DFT results

crystal	space group	case	method	remark	result	experiment
KRbSn2S2O	C2/m	-	DFT-HSE06	-	theoretical band gap 1.41 eV	-
CdZn3Se3Te	R3m	Ga substituting for Cd, 1 in 4	r²SCAN+D3(BJ)	-	energy of substitution 1.29 eV	-
TaW2Mo5	I4/mmm	-	SCAN+rVV10	-	N(E) within ~0.4 eV of EF 0.451 states/eV per atom	-
tetragonal La6N2Sn3	I4/mmm	-	DFT-r2SCAN	-	atomic volume 29.9 Å³/atom	-
BaPo	Fm-3m	-	DFT-HSE06	-	theoretical band gap 2.09 eV	-
orthorhombic HLiS	Ama2	-	HSE06+BSE	-	n(589 nm) with excitonic effects 1.998	-
zinc-blende CdSe	-	Hg-for-Cd substitution, 1 in every 16 substituted	TPSSh	-	theoretical largest energy gap near the Fermi level 1.237 eV; theoretical E_LUMO − E_HOMO 1.237 eV	undoped CdSe (zincblende, F-43m): band gap = 1.7 eV (300 K)
CdTe	Pmmn	(100) surface, 11.5 Å film	DFT-PBEsol	-	theoretical band gap 1.34 eV	bulk CdTe (F-43m): band gap = 1.45 eV (bulk)
Ag3BiS2Se2	P1	-	DFT-r2SCAN	-	atomic volume 26.5 Å³/atom	-
rock-salt GaN	Fm-3m	Nb-for-Ga substitution, 1 in every 27 substituted	DFT-r2SCAN	-	lattice parameter along the a axis 4.244 Å; average nearest-neighbor distance at the 6-coordinate dopant site 2.142 Å; volume change per atom 1.972 %	-
tetragonal As2GaIn2Sb	I-4m2	(100) surface plane, 8.6 Å thick	r²SCAN+rVV10+SOC	doubtful: it includes the strain energy of another functional's geometry	γ_surf 0.62 J/m²	-
trigonal Al3Cu2	P-3m1	Co-for-Cu substitution, 1 in every 12 substituted	DFT-r2SCAN	-	lattice parameter along the a axis 4.104 Å; unit-cell parameter c 4.936 Å; average nearest-neighbor distance at the 11-coordinate dopant site 2.546 Å; volume change per atom -0.903 %	-
B2 VRu	Pm-3m	-	r²SCAN+SOC	-	ΔEf -0.28 eV/atom	-
MnP-type WP	Pnma	(110) surface, 5.6 Å film	DFT-PBEsol	-	workfunction 4.63 eV	-
tetragonal Al3FeMn2	P4/mmm	-	HLE17	-	N(E) within ~0.2 eV of EF 0.728 states/eV per atom; spin polarization near EF -57.64 %; largest local magnetic moment (spin contribution) 3.303 Bohr magnetons	-
hexagonal Si2Th	P6/mmm	neutral Th vacancy, supercell of 24 atoms, under silicon-rich conditions	r²SCAN+SOC	doubtful: it includes the strain energy of another functional's geometry	defect formation energy 2.22 eV	-
rhombohedral GaRu2Sc4Sn	R-3m	-	HSEsol	-	N(E) within ~0.4 eV of EF 0.392 states/eV per atom	-
tetragonal HfN5Nb4	I4/m	C-for-N substitution (next to 2 Hf and 4 Nb), 1 in every 20 substituted	r²SCAN+SOC	-	N(E) within ~0.4 eV of EF 0.307 states/eV per atom	-
tetragonal Ge2Ni2Sr	I4/mmm	(101) surface plane, 3.8 Å thick	PBEsol+DMFT	-	largest persistent d-electron local moment in the paramagnet 0.048 Bohr magnetons; maximum instantaneous local moment of a d shell 0.983 Bohr magnetons; quasiparticle mass renormalisation 1.122	-
monoclinic BaCaO6SrTa	Cm	-	OFR2	doubtful: it includes the strain energy of another functional's geometry	ΔEf -2.90 eV/atom	-
triclinic Ag2Au8Cr	P-1	(010) surface plane, 9.8 Å thick	DFT-r2SCAN	not the ground state	total magnetic moment per atom 0.41 μ_B/atom	-
hexagonal Ga2PTi6	P-62m	Mn-for-Ti substitution (12-fold site), 1 in every 18 substituted	MACE-MPA-0 (machine-learned potential)	-	energy of substitution 0.43 eV	-
trigonal Ba3O9Ru2Zn	P-3m1	neutral Ru vacancy, 30 atoms per supercell, pure elements as reference	MACE-MPA-0 (machine-learned potential)	-	defect formation energy 5.49 eV	-
PbSe2	Pa-3	(110) surface, 10.1 Å film	SevenNet-l3i5 (machine-learned potential)	-	γ_surf 0.17 J/m²	-